DFT results

Crystal, Case, Method, Remark, "FS segregation energy with the solute in its most stable site on either fracture surface, interstitial site in bulk W as zero (negative = bound) [eV]"
N at the Σ13 (510)[001] STGB in bcc W, one solute atom per 0.77 nm², r2SCAN, not checked against measurements, -4.00